Computed values

sublimation 2 Sm(C2H12B2N)3(s) → Sm2B12C12H72N6(g) (C2H12B2N has SMILES [BH3-][N+]([BH3-])(C)C), chain structure, space group P21/c, 4 formula units per primitive cell; PBE0-D4//rev-vdW-DF2 (remark: the same calculation in rev-vdW-DF2 missed its lab check on differences between like compounds); sublimation energy at 0 K without ZPE 171.1 kJ mol⁻¹; estimated sublimation enthalpy ΔH_sub at 298 K (static ΔE_sub − 2RT) 166.2 kJ mol⁻¹
aqueous-phase silicon–nitrogen bond hydrolysis assisted by H3PO4 in silicon nitride modeled as the SiH(OH)2-NHSiH3 cluster, 3 further explicit waters, etchant at 1 mol/L, associative path; ωB97M-V/C-PCM//B3LYP-D4 (remark: this method missed its lab check; the change with temperature is unreliable; ωB97M-V's Si-N barriers are far below those from measured etch rates); log10 of the pseudo-first-order Eyring rate constant per bond in s⁻¹ at 80 °C and 1 mol/L etchant 4.3; log10 of the pseudo-first-order Eyring rate constant per bond in s⁻¹ at 160 °C and 1 mol/L etchant 3.9
Si at the Ru/TiN coincidence phase boundary, (0001) plane of Ru against the Ti-terminated (111) plane of TiN, one solute atom per 1.01 nm², matched at 16:13 surface cells, rotated by 13.9°, TiN strained by 0.3% and 0.3%; RPBE (remark: not checked against measurements; an idealized interface, with no sites tried inside the TiN); segregation energy at the most stable site, relative to a substitutional site in bulk Ru (negative = favorable segregation) -0.59 eV
polar o-phase of HfO2 (Pca2₁), (001) film at +3% biaxial strain, uniform polarization reversal with the polar and spacer layers swapping roles; r²SCAN+rVV10; VTS per cation 35.36 Å³; calculated Eg (at the transition state) 5.61 eV
amorphous In-Ga-Zn oxide (In:Ga:Zn = 2:1:1), O atom (bonded to 3 In; 3.22 Å from the defect) at interstitial H (charge -1; as a hydroxyl; nearest metals In at 2.5 Å, In at 2.7 Å, Zn at 2.7 Å, In at 2.8 Å and Ga at 3.0 Å); HSE06 on r²SCAN geometries (remark: such values missed their lab check; a learned potential made the glass; metals trap two of the electrons, and in HSE06 such forms are almost never as stable as charge +1; includes a lasting rearrangement of the glass); C_Q(¹⁷O) 5.60 MHz
gas-phase reaction Si(CH3)3(N(CH3)2) + Si(O)(OSiH3)3 → Si(CH2)(CH3)2(N(CH3)2) + Si(OH)(OSiH3)3, second reactant: a molecular model of a non-bridging oxygen, which is an Si-O radical; surface modeled: silica; ωB97X-D3(BJ); length of the reacting C–H bond in the first reactant 1.10 Å; Mayer bond order of the first reactant's reacting carbon–hydrogen bond 0.92; Hirshfeld (stockholder) charge on the carbon atom at the site of reaction in the first reactant -0.24 e
P42/nmc tetragonal Hf0.5Zr0.5O2, Al on 6.25% of cation sites, compensating O vacancies on 1.56% of O sites, stress-free, one quasi-random Hf15Zr15Al2O63 cell; PBEsol (remark: the same calculation in r2SCAN+rVV10 missed its lab check); energy above the polar orthorhombic phase (Pca2_1) 15.1 meV per formula unit
[SnCl(OH)(H2O)2](aq), seesaw, singlet; ωB97M-V/SMD//B3LYP-D4 with 12 explicit outer waters; total IAO charge on the outer water molecules -0.01 e
wet-etch step in which aqueous F⁻ breaks the Si-N bond of the SiCN cluster model Si(OH)3-NHCH3, 3 further explicit waters, etchant at 1 mol/L, an alternative to the lowest path found, associative path; LC-ωPBE-D3(BJ)/SMD//B3LYP-D4 (remark: this method missed its lab check; ωB97M-V's Si-N barriers are far below those from measured etch rates); ΔG‡(25 °C, largest rise from reactants or any earlier minimum) 59.6 kJ mol⁻¹
near-interface Ga_Al in an a-Al2O3/a-InGaZnO4 stack, 5.1 Å into the amorphous Al2O3 from interface 1, at a site bonded to 5 O; r²SCAN (remark: one site in one model; shallow levels aren't counted); equilibrium charge state over the entire bandgap of amorphous InGaZnO4 0.00 e
α-Al2O3, C–O complex (C_Al–O_i), charge +1, C1 symmetry, atom: the defect's O, with 1 C and 1 O as neighbours; r²SCAN; single-atom spring constant k_max along the stiffest direction with all other atoms clamped 35.3 eV/Å²; intermediate principal value of the onsite force-constant tensor Φii (all other atoms clamped) 25.2 eV/Å²; smallest eigenvalue of the on-site force-constant matrix with all other atoms held fixed 8.77 eV/Å²
SiO2/4H-SiC stack with (0001) and (000-1) interfaces, mean line of the regular Si atoms inside the amorphous SiO2 in a stack; HSE06 ΔSCF (remark: one small model of the interface; includes this model's interface dipole); Si 2p binding energy relative to the 4H-SiC valence band maximum, calibrated to one measured line 101.73 eV